First-principles data

WZnN<sub>2</sub> [P6<sub>3</sub>mc], temperature: 300; Boltzmann equation in PET-MAD, on a structure that the potential relaxed and DFT didn't; direction-averaged lattice thermal conductivity at 300 K from the phonon BTE with a machine-learning interatomic potential: 40.93 W/(m·K); κ<sub>ph</sub> at 300 K along the most thermally conductive direction, from the BTE using a machine learning potential (MLP): 53.05 W/(m·K); smallest principal value of the MLIP-based BTE lattice thermal conductivity tensor at 300 K: 16.69 W/(m·K); ratio of largest to smallest principal lattice thermal conductivity at 300 K from the phonon Boltzmann equation with a machine-learnt potential: 3.18; average lattice thermal conductivity without isotope scattering at 300 K from the Boltzmann transport equation with a machine-learned interatomic potential: 44.06 W/(m·K); mean relative phonon linewidth at 300 K (BTE, machine-learning potential): 0.72 %
ZrMgN<sub>2</sub> [R-3m], temperature: 300; Boltzmann equation in PET-MAD, on a structure that the potential relaxed and DFT didn't; direction-averaged lattice thermal conductivity at 300 K from the phonon BTE with a machine-learning interatomic potential: 16.11 W/(m·K); κ<sub>ph</sub> at 300 K along the most thermally conductive direction, from the BTE using a machine learning potential (MLP): 18.47 W/(m·K); smallest principal value of the MLIP-based BTE lattice thermal conductivity tensor at 300 K: 11.39 W/(m·K); ratio of largest to smallest principal lattice thermal conductivity at 300 K from the phonon Boltzmann equation with a machine-learnt potential: 1.62; average lattice thermal conductivity without isotope scattering at 300 K from the Boltzmann transport equation with a machine-learned interatomic potential: 16.67 W/(m·K); mean relative phonon linewidth at 300 K (BTE, machine-learning potential): 1.89 %
Y4Pt4O13 [Imm2], temperature: 300, grain: 50; Boltzmann equation in PET-MAD, on a structure that the potential relaxed and DFT didn't; direction-averaged lattice thermal conductivity at 300 K from the phonon BTE with a machine-learning interatomic potential: 9.80 W/(m·K); κ<sub>ph</sub> at 300 K along the most thermally conductive direction, from the BTE using a machine learning potential (MLP): 11.53 W/(m·K); smallest principal value of the MLIP-based BTE lattice thermal conductivity tensor at 300 K: 8.86 W/(m·K); ratio of largest to smallest principal lattice thermal conductivity at 300 K from the phonon Boltzmann equation with a machine-learnt potential: 1.30; average lattice thermal conductivity without isotope scattering at 300 K from the Boltzmann transport equation with a machine-learned interatomic potential: 9.81 W/(m·K); mean relative phonon linewidth at 300 K (BTE, machine-learning potential): 1.57 %
MgGeB<sub>2</sub>O<sub>6</sub> [R-3], temperature: 300; Boltzmann equation in PET-MAD, on a structure that the potential relaxed and DFT didn't; direction-averaged lattice thermal conductivity at 300 K from the phonon BTE with a machine-learning interatomic potential: 16.73 W/(m·K); κ<sub>ph</sub> at 300 K along the most thermally conductive direction, from the BTE using a machine learning potential (MLP): 19.23 W/(m·K); smallest principal value of the MLIP-based BTE lattice thermal conductivity tensor at 300 K: 11.72 W/(m·K); ratio of largest to smallest principal lattice thermal conductivity at 300 K from the phonon Boltzmann equation with a machine-learnt potential: 1.64; average lattice thermal conductivity without isotope scattering at 300 K from the Boltzmann transport equation with a machine-learned interatomic potential: 17.55 W/(m·K); mean relative phonon linewidth at 300 K (BTE, machine-learning potential): 0.81 %
PdRaO<sub>3</sub> [P6<sub>3</sub>cm], temperature: 300; Boltzmann equation in PET-MAD, on a structure that the potential relaxed and DFT didn't; direction-averaged lattice thermal conductivity at 300 K from the phonon BTE with a machine-learning interatomic potential: 7.62 W/(m·K); κ<sub>ph</sub> at 300 K along the most thermally conductive direction, from the BTE using a machine learning potential (MLP): 19.09 W/(m·K); smallest principal value of the MLIP-based BTE lattice thermal conductivity tensor at 300 K: 1.89 W/(m·K); ratio of largest to smallest principal lattice thermal conductivity at 300 K from the phonon Boltzmann equation with a machine-learnt potential: 10.12; average lattice thermal conductivity without isotope scattering at 300 K from the Boltzmann transport equation with a machine-learned interatomic potential: 8.09 W/(m·K); mean relative phonon linewidth at 300 K (BTE, machine-learning potential): 1.66 %
GaBaSiH [P3m1], temperature: 300; Boltzmann equation in PET-MAD, on a structure that the potential relaxed and DFT didn't; direction-averaged lattice thermal conductivity at 300 K from the phonon BTE with a machine-learning interatomic potential: 8.82 W/(m·K); κ<sub>ph</sub> at 300 K along the most thermally conductive direction, from the BTE using a machine learning potential (MLP): 9.55 W/(m·K); smallest principal value of the MLIP-based BTE lattice thermal conductivity tensor at 300 K: 7.37 W/(m·K); ratio of largest to smallest principal lattice thermal conductivity at 300 K from the phonon Boltzmann equation with a machine-learnt potential: 1.30; average lattice thermal conductivity without isotope scattering at 300 K from the Boltzmann transport equation with a machine-learned interatomic potential: 8.96 W/(m·K); mean relative phonon linewidth at 300 K (BTE, machine-learning potential): 1.00 %
SnZnTeO<sub>6</sub> [P4<sub>2</sub>nm], temperature: 300; Boltzmann equation in PET-MAD, on a structure that the potential relaxed and DFT didn't; direction-averaged lattice thermal conductivity at 300 K from the phonon BTE with a machine-learning interatomic potential: 14.01 W/(m·K); κ<sub>ph</sub> at 300 K along the most thermally conductive direction, from the BTE using a machine learning potential (MLP): 14.21 W/(m·K); smallest principal value of the MLIP-based BTE lattice thermal conductivity tensor at 300 K: 13.62 W/(m·K); ratio of largest to smallest principal lattice thermal conductivity at 300 K from the phonon Boltzmann equation with a machine-learnt potential: 1.04; average lattice thermal conductivity without isotope scattering at 300 K from the Boltzmann transport equation with a machine-learned interatomic potential: 14.39 W/(m·K); mean relative phonon linewidth at 300 K (BTE, machine-learning potential): 1.27 %
Ni2(AsO4)F [Cc], temperature: 300; Boltzmann equation in PET-OMat, on a structure that the potential relaxed and DFT didn't (remark: without scattering by spins); direction-averaged lattice thermal conductivity at 300 K from the phonon BTE with a machine-learning interatomic potential: 3.72 W/(m·K); κ<sub>ph</sub> at 300 K along the most thermally conductive direction, from the BTE using a machine learning potential (MLP): 3.91 W/(m·K); smallest principal value of the MLIP-based BTE lattice thermal conductivity tensor at 300 K: 3.45 W/(m·K); ratio of largest to smallest principal lattice thermal conductivity at 300 K from the phonon Boltzmann equation with a machine-learnt potential: 1.13; average lattice thermal conductivity without isotope scattering at 300 K from the Boltzmann transport equation with a machine-learned interatomic potential: 3.73 W/(m·K); a-axis lattice thermal conductivity at 300 K (BTE, machine-learned potential): 3.50 W/(m·K)
ZnBe2O3 [Cmc21], temperature: 300; Boltzmann equation in PET-MAD, on a structure that the potential relaxed and DFT didn't; direction-averaged lattice thermal conductivity at 300 K from the phonon BTE with a machine-learning interatomic potential: 28.66 W/(m·K); κ<sub>ph</sub> at 300 K along the most thermally conductive direction, from the BTE using a machine learning potential (MLP): 31.13 W/(m·K); smallest principal value of the MLIP-based BTE lattice thermal conductivity tensor at 300 K: 24.04 W/(m·K); ratio of largest to smallest principal lattice thermal conductivity at 300 K from the phonon Boltzmann equation with a machine-learnt potential: 1.30; average lattice thermal conductivity without isotope scattering at 300 K from the Boltzmann transport equation with a machine-learned interatomic potential: 30.06 W/(m·K); mean relative phonon linewidth at 300 K (BTE, machine-learning potential): 0.82 %
AlHgRbTe<sub>3</sub> [C2/c], temperature: 300; Boltzmann equation in PET-MAD, on a structure that the potential relaxed and DFT didn't; direction-averaged lattice thermal conductivity at 300 K from the phonon BTE with a machine-learning interatomic potential: 0.35 W/(m·K); κ<sub>ph</sub> at 300 K along the most thermally conductive direction, from the BTE using a machine learning potential (MLP): 0.50 W/(m·K); smallest principal value of the MLIP-based BTE lattice thermal conductivity tensor at 300 K: 0.26 W/(m·K); ratio of largest to smallest principal lattice thermal conductivity at 300 K from the phonon Boltzmann equation with a machine-learnt potential: 1.93; average lattice thermal conductivity without isotope scattering at 300 K from the Boltzmann transport equation with a machine-learned interatomic potential: 0.35 W/(m·K); mean relative phonon linewidth at 300 K (BTE, machine-learning potential): 3.60 %
MoLaN<sub>3</sub> [Pna2<sub>1</sub>], temperature: 300; Boltzmann equation in PET-MAD, on a structure that the potential relaxed and DFT didn't; direction-averaged lattice thermal conductivity at 300 K from the phonon BTE with a machine-learning interatomic potential: 4.81 W/(m·K); κ<sub>ph</sub> at 300 K along the most thermally conductive direction, from the BTE using a machine learning potential (MLP): 5.28 W/(m·K); smallest principal value of the MLIP-based BTE lattice thermal conductivity tensor at 300 K: 3.98 W/(m·K); ratio of largest to smallest principal lattice thermal conductivity at 300 K from the phonon Boltzmann equation with a machine-learnt potential: 1.33; average lattice thermal conductivity without isotope scattering at 300 K from the Boltzmann transport equation with a machine-learned interatomic potential: 4.83 W/(m·K); mean relative phonon linewidth at 300 K (BTE, machine-learning potential): 2.02 %
SnCa<sub>2</sub>S<sub>4</sub> [Pnma], temperature: 300; Boltzmann equation in PET-MAD, on a structure that the potential relaxed and DFT didn't; direction-averaged lattice thermal conductivity at 300 K from the phonon BTE with a machine-learning interatomic potential: 3.36 W/(m·K); κ<sub>ph</sub> at 300 K along the most thermally conductive direction, from the BTE using a machine learning potential (MLP): 4.07 W/(m·K); smallest principal value of the MLIP-based BTE lattice thermal conductivity tensor at 300 K: 2.47 W/(m·K); ratio of largest to smallest principal lattice thermal conductivity at 300 K from the phonon Boltzmann equation with a machine-learnt potential: 1.65; average lattice thermal conductivity without isotope scattering at 300 K from the Boltzmann transport equation with a machine-learned interatomic potential: 3.40 W/(m·K); mean relative phonon linewidth at 300 K (BTE, machine-learning potential): 1.62 %
Pt<sub>3</sub>Sr<sub>2</sub>O<sub>8</sub> [C2/m], temperature: 300; Boltzmann equation in PET-MAD, on a structure that the potential relaxed and DFT didn't; direction-averaged lattice thermal conductivity at 300 K from the phonon BTE with a machine-learning interatomic potential: 10.06 W/(m·K); κ<sub>ph</sub> at 300 K along the most thermally conductive direction, from the BTE using a machine learning potential (MLP): 12.08 W/(m·K); smallest principal value of the MLIP-based BTE lattice thermal conductivity tensor at 300 K: 6.40 W/(m·K); ratio of largest to smallest principal lattice thermal conductivity at 300 K from the phonon Boltzmann equation with a machine-learnt potential: 1.89; average lattice thermal conductivity without isotope scattering at 300 K from the Boltzmann transport equation with a machine-learned interatomic potential: 10.11 W/(m·K); mean relative phonon linewidth at 300 K (BTE, machine-learning potential): 0.95 %
ScAsO<sub>4</sub> [I4<sub>1</sub>/amd], temperature: 300; Boltzmann equation in PET-MAD, on a structure that the potential relaxed and DFT didn't; direction-averaged lattice thermal conductivity at 300 K from the phonon BTE with a machine-learning interatomic potential: 10.53 W/(m·K); κ<sub>ph</sub> at 300 K along the most thermally conductive direction, from the BTE using a machine learning potential (MLP): 13.19 W/(m·K); smallest principal value of the MLIP-based BTE lattice thermal conductivity tensor at 300 K: 9.20 W/(m·K); ratio of largest to smallest principal lattice thermal conductivity at 300 K from the phonon Boltzmann equation with a machine-learnt potential: 1.43; average lattice thermal conductivity without isotope scattering at 300 K from the Boltzmann transport equation with a machine-learned interatomic potential: 10.55 W/(m·K); mean relative phonon linewidth at 300 K (BTE, machine-learning potential): 1.57 %
NiLi<sub>2</sub>O<sub>3</sub> [C2/m], temperature: 300; Boltzmann equation in PET-MAD, on a structure that the potential relaxed and DFT didn't; direction-averaged lattice thermal conductivity at 300 K from the phonon BTE with a machine-learning interatomic potential: 12.05 W/(m·K); κ<sub>ph</sub> at 300 K along the most thermally conductive direction, from the BTE using a machine learning potential (MLP): 15.27 W/(m·K); smallest principal value of the MLIP-based BTE lattice thermal conductivity tensor at 300 K: 7.33 W/(m·K); ratio of largest to smallest principal lattice thermal conductivity at 300 K from the phonon Boltzmann equation with a machine-learnt potential: 2.08; average lattice thermal conductivity without isotope scattering at 300 K from the Boltzmann transport equation with a machine-learned interatomic potential: 12.31 W/(m·K); mean relative phonon linewidth at 300 K (BTE, machine-learning potential): 2.20 %
wurtzite MgS, temperature: 300, grain: 20; Boltzmann equation in PET-MAD, on a structure that the potential relaxed and DFT didn't; direction-averaged lattice thermal conductivity at 300 K from the phonon BTE with a machine-learning interatomic potential: 40.33 W/(m·K); κ<sub>ph</sub> at 300 K along the most thermally conductive direction, from the BTE using a machine learning potential (MLP): 42.05 W/(m·K); smallest principal value of the MLIP-based BTE lattice thermal conductivity tensor at 300 K: 39.46 W/(m·K); ratio of largest to smallest principal lattice thermal conductivity at 300 K from the phonon Boltzmann equation with a machine-learnt potential: 1.07; average lattice thermal conductivity without isotope scattering at 300 K from the Boltzmann transport equation with a machine-learned interatomic potential: 42.74 W/(m·K); mean relative phonon linewidth at 300 K (BTE, machine-learning potential): 0.62 %